Computed values

## rhombohedral ordered Mg₀.₅Zn₀.₅O (R3̄m)
r2SCAN meta-GGA results
lowest zone-centre optic mode frequency (negative when imaginary): 167.2 cm^-1
average high-frequency dielectric constant: 3.708

## trigonal In₂NP (P3m1)
LAK results
density of states N(E) averaged over approximately E_F ± 0.2 eV: 0.075 states/eV per atom

## monoclinic LaScTa₂O₈ (Cm), uniaxial [001] strain of +0.75%
DFT (PBEsol) results
lattice parameter a: 14.93 Å
lattice parameter b: 3.889 Å
c-axis lattice parameter: 5.528 Å
density ρ: 6.988 g/cc
average nearest-neighbour interatomic distance: 1.981 Å
shortest Ta–neighbor distance in the first coordination shell: 1.836 Å

## tetragonal Mg₅LaY₄ (P4/mmm), uniaxial [100] strain of -1.5%, laterally clamped
DFT (PBE) results
density of states N(E) averaged over approximately E_F ± 0.2 eV: 1.218 states/eV per atom
elastic strain energy: 1.033 meV per atom
tension-positive uniaxial stress: -0.776 GPa

## monoclinic ordered Zr₀.₅Ti₀.₅O₂ (P2₁/m)
DFT (PBEsol) results
volume: 11.3 A^3/atom

## tetragonal Au₄NI (I4̄m2)
WC results
density of states N(E) averaged over approximately E_F ± 0.2 eV: 0.150 states/eV per atom

## orthorhombic TaSi₃C₃Sn (Pmm2), fixed GeSi₃C₃Sn cell
DFT (PBE) results
theoretical band gap: 0.00 eV

## gamma-silicon nitride
MACE-MPA-0 (machine-learned potential) results
energy relative to the I4̄3d phase: 33.04 meV per atom

## tetragonal PbCr₂SnO₆ (P4mm)
DFT-LDA results
density of states N(E) averaged over approximately E_F ± 0.2 eV: 0.392 states/eV per atom
spin polarization near the Fermi level: 99.94 %
largest local magnetic moment (spin contribution): 1.983 μ_B

## SnWS5 (I4mm)
PET-MAD-S 1.6 (machine-learned potential) results
lowest zone-centre optic mode frequency (negative when imaginary): 11.98 cm^-1

## tetragonal LuSi₂TaO₈ (I4̄m2), fixed LaSi₂TaO₈ cell
MACE-MPA-0 (machine-learned potential) results
remark: without LO-TO splitting
highest-frequency Γ mode without LO–TO splitting: 925 cm^-1

## TiGe3O8 (Cmmm), on the lattice of TiSi3O8
DFT (PBEsol) results
static dielectric constant κ: 18.3

## hexagonal barium disilicide (P6/mmm)
r2SCAN meta-GGA results
density of states N(E) averaged over approximately E_F ± 0.2 eV: 0.577 states/eV per atom
average electron speed at the Fermi level: 5.901 10⁵ m/s

## monoclinic Ni₄Cd₂Si₇ (C2/m)
DFT (PBE) results
theoretical gap between occupied and unoccupied bands at the sampled k-points (may overestimate the band gap, reported as 0 below 0.1 eV): 0.00 eV

## D022 NbPd3 (I4/mmm), -0.8% biaxial strain in the (100) plane
vdW-DF-C09 results
density of states N(E) averaged over approximately E_F ± 0.2 eV: 0.487 states/eV per atom
average electron speed at the Fermi level: 4.520 10⁵ m/s

## CeNi2SiGe (I4mm), +3.38% shear strain between [001] and [110]
DFT (PBE) results
density of states N(E) averaged over approximately E_F ± 0.2 eV: 1.345 states/eV per atom
elastic strain energy: 3.104 meV per atom
shear stress component: 1.962 GPa